Calculated properties

Formula  Symmetry  System  Functional  Remark  Result
tetragonal BeZnSi2As4  I-42m  -  PET-OMAD-S (machine-learned potential)  -  volume 20 Å³/atom
triclinic AuPSeS  P1  -  DFT-r2SCAN  doubtful: it includes the strain energy of another functional's geometry  energy of mixing from AuPS2 and AuPSe2 in the Cm structure 3.279 meV/atom
hexagonal niobium monotelluride  P63/mmc  -  DFT-PBEsol  -  lowest optical phonon at the zone centre (negative if imaginary) 129.3 cm⁻¹
AcSBr  P4/nmm  +2.4% uniaxial strain along [001], other dimensions held  DFT-PBEsol  -  lowest optical phonon at the zone centre (negative if imaginary) 60.06 cm⁻¹; mean electronic relative permittivity 4.947; long-wavelength refractive index (mean over directions) 2.224; birefringence (extraordinary less ordinary index) -0.091
rhombohedral MgCd3S2Se2  R3m  biaxially strained by +1% in the (0001) plane  DFT-HSE06  without LO-TO splitting  top optical phonon 300 cm-1
monoclinic Mo2S3Se  Pm  -  PET-MAD-S 1.6 (machine-learned potential)  doubtful: it includes the strain energy of another functional's geometry  energy of formation -0.8 eV/atom
orthorhombic Li4CuNBrCl  Imm2  -  DFT-HSE06  -  calculated smallest direct gap 2.513 eV
orthorhombic Cs5ClI4  Immm  -  PET-MAD-S 1.6 (machine-learned potential)  -  energy of formation -2.0 eV/atom
monoclinic Ta3Nb3As3Sb2P  C2  -  HISS  -  calculated band gap 0.0 eV
orthorhombic AgCu5  Cmmm  -  DFT-HSE06  without LO-TO splitting  top optical phonon 217 cm-1
triclinic Hf2Sn2Te5S3  P1  -  rev-vdW-DF2  -  density of states within about 0.4 eV of the Fermi level 0.124 states/eV per atom
trigonal AgSnGaF6  P3  biaxially strained by -3% in the (0001) plane  SevenNet-l3i5 (machine-learned potential)  -  volume 15 Å³/atom
MgCuGa  P-62m  -  DFT-HSE06  -  bulk modulus 73 GPa
tetragonal Mn2VAl3  P4/mmm  -  DFT-HSE06  doubtful  energy of formation -0.2 eV/atom
β-tin  -  biaxially strained by +2% in the (110) plane  DFT (LDA)  -  lowest optical phonon at the zone centre (negative if imaginary) 46.85 cm⁻¹
monoclinic SnGe3Se3Te  Pm  biaxially strained by -1.6% in the (001) plane  rVV10  -  volume 27 Å³/atom